Calculated properties

Formula & Symmetry & Case & Theory & Remark & Result \\
\hline
cubic BN & - & N vacancy, charge 0, spin 1/2, about D2d symmetry, nucleus: B with 3 N at 1.53 to 1.60 Å, with the most spin, mean of 4 alike & PBEsol on HSE06 geometries & - & ¹¹B Fermi contact term A$_{iso}$ 109 MHz; A$_{dip}$(¹¹B) (A∥ = A$_{iso}$ + 2A_dip) 13.0 MHz; Voronoi spin population of the atom 0.185 electrons \\
quartz (SiO$_{2}$) & P3$_{2}$21 & complex of Si-site As and Si-site B, charge -1, spin 1/2, about C1 symmetry, nucleus: B with 4 O at 1.45 to 1.49 Å, part of the defect, 2.9 Å from the atom with the most spin & PBEsol on HSE06 geometries & this charge is never the stable one & ¹¹B Fermi contact term A$_{iso}$ -6.33 MHz; A$_{dip}$(¹¹B) (A∥ = A$_{iso}$ + 2A_dip) 1.71 MHz; ¹¹B quadrupolar coupling constant C$_{Q}$ -0.27 MHz; Voronoi spin population of the atom -0.001 electrons \\
4H-SiC & - & complex of C-site B and C-site N, 4H polytype, charge +1, spin 1/2, on the hexagonal site of C and the quasi-cubic site of C, about C1 symmetry, nucleus: B with 4 Si at 1.92 to 2.00 Å, part of the defect and with the most spin & PBEsol on HSE06 geometries & - & ¹¹B Fermi contact term A$_{iso}$ 8.25 MHz; A$_{dip}$(¹¹B) (A∥ = A$_{iso}$ + 2A_dip) 16.1 MHz; ¹¹B quadrupolar coupling constant C$_{Q}$ 1.37 MHz; Voronoi spin population of the atom 0.232 electrons \\